First-principles data

the gas-phase reaction Mo(NtBu)2(NEtMe)2 → Mo(NtBu)2(NEtMe) + NEtMe was studied in a collision-limit estimate on ωB97M(2)//PBE0-D3(BJ) (remark: not checked against measurements), where its log10 of an upper bound on the high-pressure rate constant in s⁻¹ (200 °C) equals -14.1, its log10 of an upper bound on the high-pressure rate constant in s⁻¹ (300 °C) equals -7.9 and its log10 of an upper bound on the high-pressure rate constant in s⁻¹ (400 °C) equals -3.6.